Simulation summary

compound; space group; case; method; E_vac − EF [eV]
cubic Ti3O3N; Pm-3m; (110)-oriented surface; r2SCAN+rVV10; 2.28
monoclinic Al2Ti; C2/m; (001)-oriented surface; DFT-PBEsol; 4.47
orthorhombic AlZr4C2; Cmcm; (023)-oriented surface; DFT-r2SCAN; 3.55
rhombohedral ordered ScAs0.5P0.5; R-3m; (10-14)-oriented surface; DFT-r2SCAN; 4.39
orthorhombic TlZr; Cmcm; (111)-oriented surface; DFT-r2SCAN; 4.17
monoclinic Mo8Al3N16; P2/m; (101)-oriented surface; DFT-r2SCAN; 5.87
orthorhombic Ir3LiGe2; Pnma; (114)-oriented surface; DFT-r2SCAN; 4.18
monoclinic TaHfSe4; P21/m; (001)-oriented surface; r2SCAN+rVV10; 5.19
rhombohedral Hf2CsTe3Se; R-3m; (0001)-oriented surface; r2SCAN+rVV10; 1.18
monoclinic NiPr3Te; P21/m; (20-1)-oriented surface, no spin; r2SCAN+rVV10; 2.98
Hf2TiWC4; P2/m; (111) surface; DFT-r2SCAN; 3.50
Zn8Ti12N9; P-1; (001) surface; DFT-r2SCAN; 4.17